Computed values

Task: estimate the PET-MAD-S 1.6 (machine-learned potential) result for orthorhombic WMoCSi in Pmm2.
Answer: Hill-averaged shear modulus G_H 97.96 GPa, Hill-averaged Young's modulus 261.2 GPa, Poisson's ratio ν_H in the Hill approximation 0.333, longitudinal wave speed c_L in a polycrystal 6.175 km/s, polycrystalline transverse sound velocity 3.087 km/s and Debye temperature from elastic wave velocities 439.4 K